a-InGaZnO<sub>4</sub> functionalized with OH at 6.9 groups/nm², intact adsorbed CO, at a coverage of 0.86/nm² / r2SCAN on r2SCAN+rVV10 geometries (remark: one small patch, and a learned potential made the glass; the surface is metastable, as it has a lower form; at best metastable, as a reacted form is lower; a bond of the surface opens) / vacuum level with the adsorbate relative to that of the adsorbate-free surface: 0.35 eV
*CH<sub>3</sub>C(C)C(CH)CH<sub>2</sub> → *CH<sub>3</sub>C(C)C(C)CH<sub>2</sub> + *H over Ru(10-15) / harmonic transition-state theory on optB88-vdW//rev-vdW-DF2 (remark: the same calculation in rev-vdW-DF2 missed its lab check on barriers) / log10 of the reverse rate coefficient in s⁻¹ per surface site at 300 °C, for unit coverages of the reacting species: 5.2